Compound & Space group & Functional & Computed minimum direct energy gap [eV] & Bandgap calculated with spin–orbit coupling (SOC) [eV] \\
\hline
Al$_{2}$SnO$_{4}$ & Ama2 & hybrid DFT (HSE06) & 4.73 & 4.67 \\